{"formula": "CdZn3Te4", "sg": "Cm", "case": "-2.25% biaxial strain in the (001) plane", "xc": "DFT-PBEsol", "electron effective mass [m_e]": 0.08}
{"formula": "Ga5InP6", "sg": "P3m1, no. 156", "xc": "vdW-DF", "electron effective mass [m_e]": 0.07}
{"formula": "SbNbF8", "sg": "Cmmm, no. 65", "xc": "optB88-vdW", "remark": "doubtful", "electron effective mass [m_e]": 1.87}
{"formula": "Ti2ScLuO7", "sg": "C2/m, no. 12", "xc": "DFT-PBE", "remark": "doubtful", "electron effective mass [m_e]": 3.92}
{"formula": "Hf2In2O7", "sg": "C2/m, no. 12", "xc": "DFT-PBE", "electron effective mass [m_e]": 0.47}
{"formula": "Si3Ge2Sn", "sg": "P3m1", "xc": "DFT (LDA)", "remark": "doubtful: the gap is so narrow that the bands may be inverted", "electron effective mass [m_e]": 0.28}
{"formula": "Al2YN3", "sg": "Cm, no. 8", "xc": "GLLB-SC", "electron effective mass [m_e]": 0.30}
{"formula": "Zn2CdMgS4", "sg": "Pm, no. 6", "xc": "DFT-PBE", "electron effective mass [m_e]": 0.19}